First-principles data

Pd-Pt-Ag-Al compound PdPtAgAl (P4mm, No. 99)
functional: r²SCAN
ε_2^inter(3 eV): 8.2
ε_2^inter(5 eV): 5.1

Ta-Re-Tc compound Ta6ReTc (I4/mmm, No. 139)
functional: r²SCAN
ε_2^inter(0.5 eV): 23
ε_2^inter(0.75 eV): 18
ε_2^inter(1 eV): 18
ε_2^inter(1.25 eV): 22
ε_2^inter(1.5 eV): 22
ε_2^inter(2 eV): 20

iron chromium iridium oxide FeCr2IrO8 (Cmmm, No. 65)
functional: r2SCAN+U
ε_2^inter(3 eV): 3.9
ε_2^inter(5 eV): 5.7

magnesium copper germanide Mg2CuGe (P2_1/m, No. 11)
functional: r²SCAN
ε_2^inter(0.5 eV): 54
ε_2^inter(0.75 eV): 43
ε_2^inter(1 eV): 30
ε_2^inter(1.25 eV): 23
ε_2^inter(1.5 eV): 18
ε_2^inter(2 eV): 20

NbNiRhGa (I-4m2)
functional: r²SCAN
ε_2^inter(0.5 eV): 31
ε_2^inter(0.75 eV): 33
ε_2^inter(1 eV): 41
ε_2^inter(1.25 eV): 39
ε_2^inter(1.5 eV): 31
ε_2^inter(2 eV): 28

Ba-Ir-Ga compound Ba2IrGa6 (P-3m1, No. 164)
functional: r²SCAN
ε_2^inter(0.5 eV): 66
ε_2^inter(0.75 eV): 49
ε_2^inter(1 eV): 40
ε_2^inter(1.25 eV): 33
ε_2^inter(1.5 eV): 26
ε_2^inter(2 eV): 16

Mn-Fe compound MnFe5 (Cmmm, No. 65)
functional: r²SCAN
ε_2^inter(3 eV): 15
ε_2^inter(5 eV): 6.3

Sr-Cu-Zn compound Sr3Cu3Zn8 (Immm, No. 71)
functional: r²SCAN
ε_2^inter(0.5 eV): 78
ε_2^inter(0.75 eV): 33
ε_2^inter(1 eV): 22
ε_2^inter(1.25 eV): 22
ε_2^inter(1.5 eV): 17
ε_2^inter(2 eV): 16

SrCuOSe (P6_3mc, No. 186)
functional: r²SCAN
ε_2^inter(3 eV): 0.94
ε_2^inter(5 eV): 2.7

Sr-Pd-Zn compound Sr2Pd3Zn2 (C2/m, No. 12)
functional: r²SCAN
ε_2^inter(0.5 eV): 79
ε_2^inter(0.75 eV): 39
ε_2^inter(1 eV): 20
ε_2^inter(1.25 eV): 12
ε_2^inter(1.5 eV): 9.2
ε_2^inter(2 eV): 8.9

CaPt2GeSi (P4/nmm)
functional: r²SCAN
ε_2^inter(0.5 eV): 58
ε_2^inter(0.75 eV): 54
ε_2^inter(1 eV): 36
ε_2^inter(1.25 eV): 30
ε_2^inter(1.5 eV): 22
ε_2^inter(2 eV): 12

Nb-V-W compound Nb2V3W2 (C2/m, No. 12)
functional: r²SCAN
ε_2^inter(0.5 eV): 145
ε_2^inter(0.75 eV): 66
ε_2^inter(1 eV): 37
ε_2^inter(1.25 eV): 27
ε_2^inter(1.5 eV): 27
ε_2^inter(2 eV): 26

Ce-Cu-Zn compound CeCu2Zn3 (P6/mmm, No. 191)
functional: r²SCAN
ε_2^inter(3 eV): 7.5
ε_2^inter(5 eV): 8.7

Y-Pt-Ga compound YPtGa (Pnma, No. 62)
functional: r²SCAN
ε_2^inter(0.5 eV): 76
ε_2^inter(0.75 eV): 57
ε_2^inter(1 eV): 34
ε_2^inter(1.25 eV): 22
ε_2^inter(1.5 eV): 14
ε_2^inter(2 eV): 13

Pt-Cu-Sn compound Pt8Cu2Sn (C2/m, No. 12)
functional: r²SCAN
ε_2^inter(0.5 eV): 108
ε_2^inter(0.75 eV): 83
ε_2^inter(1 eV): 61
ε_2^inter(1.25 eV): 51
ε_2^inter(1.5 eV): 43
ε_2^inter(2 eV): 25

lanthanum palladium arsenide LaPdAs (P6_3/mmc, No. 194)
functional: r²SCAN
ε_2^inter(0.5 eV): 2.0
ε_2^inter(0.75 eV): 1.5
ε_2^inter(1 eV): 1.7
ε_2^inter(1.25 eV): 4.0
ε_2^inter(1.5 eV): 23
ε_2^inter(2 eV): 22

Sr2FeAlO6 (Fm-3m)
functional: r2SCAN+U
ε_2^inter(0.5 eV): 0.61
ε_2^inter(0.75 eV): 0.95
ε_2^inter(1 eV): 1.9
ε_2^inter(1.25 eV): 4.6
ε_2^inter(1.5 eV): 8.8
ε_2^inter(2 eV): 10

tantalum cobalt boride TaCoB4 (P6/mmm, No. 191)
functional: r²SCAN
ε_2^inter(0.5 eV): 57
ε_2^inter(0.75 eV): 50
ε_2^inter(1 eV): 43
ε_2^inter(1.25 eV): 34
ε_2^inter(1.5 eV): 28
ε_2^inter(2 eV): 21

Y-Ni-Zn compound YNiZn2 (Cmcm, No. 63)
functional: r²SCAN
ε_2^inter(3 eV): 15
ε_2^inter(5 eV): 5.8

Ca-Ga-Al compound CaGaAl (C2/m, No. 12)
functional: r²SCAN
ε_2^inter(0.5 eV): 40
ε_2^inter(0.75 eV): 23
ε_2^inter(1 eV): 25
ε_2^inter(1.25 eV): 24
ε_2^inter(1.5 eV): 26
ε_2^inter(2 eV): 29

Y-Mg-Au-Zn compound YMgAuZn (F-43m, No. 216)
functional: r²SCAN
ε_2^inter(3 eV): 12
ε_2^inter(5 eV): 5.9

barium copper osmium oxide Ba2CuOsO6 (I4/mmm, No. 139)
functional: r2SCAN+U
ε_2^inter(3 eV): 6.1
ε_2^inter(5 eV): 1.3

Y-Sc-Cu compound Y2ScCu (P4mm, No. 99)
functional: r²SCAN
ε_2^inter(0.5 eV): 59
ε_2^inter(0.75 eV): 44
ε_2^inter(1 eV): 34
ε_2^inter(1.25 eV): 27
ε_2^inter(1.5 eV): 19
ε_2^inter(2 eV): 13

CsCl-type DyZn
functional: r²SCAN
ε_2^inter(3 eV): 14
ε_2^inter(5 eV): 5.5

Sr-Ga compound SrGa (Pnma, No. 62)
functional: r²SCAN
ε_2^inter(0.5 eV): 33
ε_2^inter(0.75 eV): 17
ε_2^inter(1 eV): 15
ε_2^inter(1.25 eV): 17
ε_2^inter(1.5 eV): 17
ε_2^inter(2 eV): 15

silver scandium tin selenide Ag3Sc3SnSe8 (R-3m, No. 166)
functional: r²SCAN
ε_2^inter(0.5 eV): 0.86
ε_2^inter(0.75 eV): 0.84
ε_2^inter(1 eV): 0.89
ε_2^inter(1.25 eV): 1.1
ε_2^inter(1.5 eV): 1.1
ε_2^inter(2 eV): 3.3

Ba-Cu-Zn compound Ba2Cu12Zn5 (R-3m, No. 166)
functional: r²SCAN
ε_2^inter(0.5 eV): 128
ε_2^inter(0.75 eV): 71
ε_2^inter(1 eV): 49
ε_2^inter(1.25 eV): 32
ε_2^inter(1.5 eV): 22
ε_2^inter(2 eV): 11

Mn2Pd6B (P4/mmm)
functional: r²SCAN
ε_2^inter(0.5 eV): 45
ε_2^inter(0.75 eV): 34
ε_2^inter(1 eV): 28
ε_2^inter(1.25 eV): 30
ε_2^inter(1.5 eV): 40
ε_2^inter(2 eV): 28

Y-Pd-Au compound Y2Pd3Au3 (R32, No. 155)
functional: r²SCAN
ε_2^inter(0.5 eV): 38
ε_2^inter(0.75 eV): 31
ε_2^inter(1 eV): 12
ε_2^inter(1.25 eV): 13
ε_2^inter(1.5 eV): 14
ε_2^inter(2 eV): 19

Sc-Ni-Ir compound Sc4Ni3Ir (Pmmm, No. 47)
functional: r²SCAN
ε_2^inter(0.5 eV): 43
ε_2^inter(0.75 eV): 39
ε_2^inter(1 eV): 18
ε_2^inter(1.25 eV): 14
ε_2^inter(1.5 eV): 11
ε_2^inter(2 eV): 7.3

yttrium aluminum carbide Y6Al2C (Fm-3m, No. 225)
functional: r²SCAN
ε_2^inter(3 eV): 8.9
ε_2^inter(5 eV): 7.1

niobium selenide Nb2Se3 (C2/m, No. 12)
functional: r2SCAN+rVV10
ε_2^inter(3 eV): 8.1
ε_2^inter(5 eV): 10